Computed values

| Formula | Space group | System | Theory | Remark | Surface energy σ [J/m^2] | measured |
|---|---|---|---|---|---|---|
| tetragonal Ti2TaSb | P4/mmm | (110) facet, 9.7 Å thick film | GGA-PBEsol | - | 1.6 | - |
| trigonal MgYNi2Si2 | P-3m1 | (11-20) facet, 4.0 Å thick film | GGA-PBEsol | - | 1.6 | - |
| monoclinic ordered In0.25Ga0.75As0.25Sb0.75 | Cm | (010) facet, 5.5 Å thick film | r²SCAN | - | 0.2 | - |
| orthorhombic LuSn2 | Cmcm | (001) facet, 4.3 Å thick film | GGA-PBEsol | - | 0.9 | - |
| orthorhombic PtSnS | Pca2_1 | (100) facet, 6.1 Å thick film | r²SCAN | - | 0.6 | - |
| Co4PdAl5 | P4/mmm | (101) surface, 11.0 Å film | MACE-MPA-0 (machine-learned potential) | - | 2.4 | - |
| Au3Ag8 | C2/m | (100) surface, 13.1 Å film | HSE | doubtful: it includes the strain energy of another functional's geometry | 0.9 | - |
| orthorhombic Zr2Co2Al | Immm | (100) facet, 6.0 Å thick film | HSE12s | doubtful: it includes the strain energy of another functional's geometry | 2.0 | - |
| trigonal RaAs2O6 | P-31m | (10-11) facet, 7.0 Å thick film | GGA-PBEsol | - | 0.4 | - |
| monoclinic Ge2Si2C | Cm | (010) facet, 5.4 Å thick film | MACE-MPA-0 (machine-learned potential) | - | 1.0 | - |
| monoclinic Sc4NS | C2/m | (010) facet, 10.0 Å thick film | BEEF-vdW | doubtful: it includes the strain energy of another functional's geometry | 1.4 | - |
| trigonal Hf2CN4 | P-3m1 | (10-11) facet, 14.2 Å thick film | r²SCAN+D3(BJ)-ATM | - | 1.2 | - |
| hexagonal CaPt2In | P6_3/mmc | (10-10) facet, 7.9 Å thick film | r²SCAN+SOC | - | 1.3 | - |
| AuCu3-type YTl3 | Pm-3m | (111) surface, 8.1 Å film | PET-MAD-S 1.6 (machine-learned potential) | - | 0.7 | - |
| hexagonal SrAuAs | P-6m2 | (11-20) facet, 6.7 Å thick film | GGA-PBEsol | - | 0.9 | - |
| cubic Fr2NbBr6 | Fm-3m | (110) facet, 15.2 Å thick film | r²SCAN | - | 0.1 | - |
| trigonal CaRu2O6 | P-31m | (11-20) facet, 10.4 Å thick film | DFT-LDA | doubtful: it includes the strain energy of another functional's geometry | 1.2 | - |
| orthorhombic ordered Hg0.25Zn0.75S0.25Te0.75 | Amm2 | (010) facet, 17.0 Å thick film | GGA-PBEsol | - | 0.4 | - |
| Ca2RhAl | R3m | (11-20) surface, 4.2 Å film | r²SCAN | - | 0.8 | - |
| monoclinic La6Ru2Zn | C2/m | (010) facet, 10.5 Å thick film | BEEF-vdW | doubtful: it includes the strain energy of another functional's geometry | 0.8 | - |
| body-centered tetragonal elemental gallium | - | (110) facet, 18.0 Å thick film | HSE | doubtful: it includes the strain energy of another functional's geometry | 0.6 | Ga (Cmce): mean surface energy 0.77 J/m² (293 K) |
| orthorhombic Ba3Ge4 | Immm | (010) facet, 7.5 Å thick film | r²SCAN | - | 0.8 | - |
| tetragonal Sc2SnO2 | I4/mmm | (100) facet, 5.3 Å thick film | DFT-LDA | - | 1.2 | - |
| tetragonal WRh | P4/mmm | (110) facet, 7.7 Å thick film | r²SCAN | - | 3.3 | - |
| AuCu3-type YSn3 | Pm-3m | (111) surface, 8.0 Å film | CHGNet 0.3.0 (machine-learned potential) | - | 0.4 | - |
| orthorhombic NbPtSi | Pnma | (010) facet, 3.8 Å thick film | GGA-PBEsol | - | 2.5 | - |
| monoclinic Mg2PdAu8 | C2/m | (001) facet, 12.4 Å thick film | EAM (force field) | - | 1.3 | - |
| Mn5Co | P-62m | (10-10) surface, 14.7 Å film | MEAM (force field) | - | 1.6 | - |
| orthorhombic SrCrMn2F8 | Cmmm | (100) facet, 3.5 Å thick film | r²SCAN | not the ground state | 0.6 | - |
| tetragonal MgHfSb | P4/nmm | (001) facet, 22.0 Å thick film | r²SCAN+SOC | - | 0.6 | - |
| tetragonal Sc2HfGe2 | P4/mbm | (100) facet, 3.6 Å thick film | HSE | doubtful: it includes the strain energy of another functional's geometry | 1.9 | - |
| hexagonal MoNi3 | P6_3/mmc | (10-10) facet, 8.7 Å thick film | SevenNet-l3i5 (machine-learned potential) | - | 2.3 | - |